According to DFT-LDA, Cd2ZnSeTeS (Cc) (remark: doubtful: it includes the strain energy of another functional's geometry) has an energy of mixing from Cd2ZnSeTe2 and Cd2ZnSeS2 in the Cmc21 structure of 7.402 meV/atom.